With r2SCANh, we obtain for Mg15BAsS15 (space group R3m) a formation energy of -1.5 eV per atom.

Calculations on F7KMg2Na2 (space group I4/mmm, #139) with r2SCAN+rVV10 yield a formation energy of -3.4 eV per atom.

Calculations on As3ScZn3 (space group P63mc, #186) with r2SCAN meta-GGA yield a formation energy of -0.6 eV per atom.

Calculations on Hf3InS6 (space group P-31m, #162) with r2SCAN meta-GGA yield a formation energy of -1.6 eV per atom.

With r2SCAN meta-GGA, we obtain for La4Ta11VO36 (space group P1) a formation energy of -3.3 eV per atom.

With HSE06 hybrid DFT, we obtain for Ag4O4STe (space group P213, #198) a formation energy of -0.7 eV per atom.

Calculations on CrRu12Ge10As (space group P3) with r2SCAN meta-GGA yield a formation energy of -0.2 eV per atom.

Calculations on Ag7Al2 (space group P-3m1, #164) with r2SCAN meta-GGA yield a formation energy of 0.0 eV per atom.

Calculations on C2CoTh (space group Amm2, #38) with r2SCAN meta-GGA yield a formation energy of -0.3 eV per atom.

Calculations on N4Sr (space group I41/amd, #141) with r2SCAN+rVV10 yield a formation energy of -0.3 eV per atom.

Calculations on CuNZr3 (space group Cmcm, #63) with r2SCAN meta-GGA yield a formation energy of -0.9 eV per atom.

With r2SCAN meta-GGA, we obtain for LaHf2N3 (space group P63/mmc) a formation energy of -1.8 eV per atom.

Calculations on Au6GeIn5Se12 (space group P1, #1) with r2SCAN meta-GGA yield a formation energy of -0.4 eV per atom.

Calculations on Ba3Lu2O5I2 (space group I4/mmm) with r2SCAN meta-GGA yield a formation energy of -3.1 eV per atom.

Calculations on Ag3LaSe3 (space group R-3, #148) with r2SCAN+rVV10 yield a formation energy of -0.9 eV per atom.

Calculations on Hf2N5Sc4 (space group C2/m, #12) with r2SCAN meta-GGA yield a formation energy of -2.0 eV per atom.

Calculations on CuReO4 (space group Fd-3m) with r2SCAN+U+rVV10 yield a formation energy of -1.4 eV per atom.

With r2SCAN+rVV10, we obtain for Na4Zr4In3N2 (space group P3m1) a formation energy of -0.7 eV per atom.

Calculations on half-Heusler CoSnTa (space group F-43m, #216) with r2SCAN meta-GGA yield a formation energy of -0.2 eV per atom.

With r2SCAN meta-GGA, we obtain for Al5MoZn2 (space group P3, #143) a formation energy of -0.2 eV per atom.

Calculations on Lu6MgPt7 (space group R-3, #148) with MS2 yield a formation energy of -1.1 eV per atom.

Calculations on C7NSn2Ti7V2 (space group P3m1, #156) with r2SCAN meta-GGA yield a formation energy of -0.9 eV per atom.

With r2SCAN meta-GGA, we obtain for HfAl2 (space group Fd-3m) a formation energy of -0.5 eV per atom.

Calculations on AsLi2Mg2Sb (space group I-42d, #122) with r2SCAN+rVV10 yield a formation energy of -0.8 eV per atom.

With r2SCAN+rVV10, we obtain for In15RuSb16 (space group I-4m2, #119) a formation energy of -0.1 eV per atom.

Calculations on Mg3SiO (space group P4/mbm) with r2SCAN+rVV10 yield a formation energy of -1.1 eV per atom.

Calculations on Cu3Pt8Ta (space group C2/m, #12) with r2SCAN meta-GGA yield a formation energy of -0.3 eV per atom.

With r2SCAN+rVV10, we obtain for Cs4RbBiNbO3 (space group Pnnm) a formation energy of -1.6 eV per atom.

With r2SCAN+rVV10, we obtain for As2Os2SeTe (space group P21, #4) a formation energy of -0.2 eV per atom.

Calculations on InS4Zn2 (space group R-3m, #166) with r2SCAN+rVV10 yield a formation energy of -0.7 eV per atom.

With HSE06 hybrid DFT, we obtain for Ba4Sr4Ca4H5F19 (space group P3m1) a formation energy of -3.3 eV per atom.

With r2SCAN+rVV10, we obtain for Ga6KLi4Ti4 (space group P4/mmm, #123) (non-spin-polarized) a formation energy of -0.4 eV per atom.